Simulation summary

Q: What does DD-PBE0 on HSE06 geometries give for Pt on Si's site next to interstitial O in diamond cubic Si [Fd-3m] (charge -1, spin 1/2, about Cs symmetry, nucleus: Si with 4 Si at 2.32 to 2.37 Å, 3.86 Å from the atom with the most spin, mean of 2 alike) (remark: sensitive to the k-mesh)?
A: The local spin population from Voronoi analysis is 0.023 electrons.

Task: estimate the r2SCAN on HSE06 geometries result for a Cu–C defect pair (Cu_i–C_O) in low quartz (silicon dioxide) (charge 0, spin 1/2, about C1 symmetry, nucleus: C with 2 Si at 1.76 Å and 1 Cu at 1.82 Å, part of the defect and with the most spin).
Answer: local spin population from Voronoi analysis 0.688 electrons

Task: estimate the HSE06 result for a Cu-for-Si substitution (CuSi) in 4H-silicon carbide (4H polytype, charge 0, spin 3/2, on the hexagonal site of Si, about C3v symmetry, nucleus: Si with 4 C at 1.86 to 1.89 Å, 3.09 Å from the atom with the most spin, mean of 6 alike).
Answer: local spin population from Voronoi analysis 0.011 electrons, local s-channel spin population (PAW-sphere projection) -0.002 electrons, atomic p spin population ρp (PAW sphere) -0.002 electrons and atomic d spin population ρd (PAW sphere) 0.009 electrons

Task: estimate the DD-PBE0 on HSE06 geometries result for a Cr-for-Hf substitution (CrHf) in monoclinic hafnia [P2_1/c, monoclinic] (charge -1, spin 3/2, about C1 symmetry, nucleus: Hf with 7 O at 2.04 to 2.27 Å, 3.29 Å from the atom with the most spin).
Answer: local spin population from Voronoi analysis 0.004 electrons

Q: What does DD-PBE0 on HSE06 geometries give for a C–B defect pair (CN–BSi) in β-silicon nitride (charge +1, spin 1/2, on the N site with 3 Si at a mean 1.73 Å, about C1 symmetry, nucleus: Si with 4 N at 1.70 to 1.90 Å, 2.71 Å from the atom with the most spin)?
A: The local spin population from Voronoi analysis is 0.006 electrons.